First-principles data

HSE06 gives WGaS4 (space group C2/m) a volume of 19.3 Å³/atom. AM05 predicts that BeCaBaN2 (space group Cmcm) has a calculated band gap of 1.01 eV. vdW-DF3-opt1 gives Sr2CaSb2 (space group P-3m1) an elastic Debye temperature of 187.2 K. HSE06 gives Mg3Pt2Rh (space group P4/mmm) (remark: without LO-TO splitting) a highest zone-center phonon of 343 cm-1.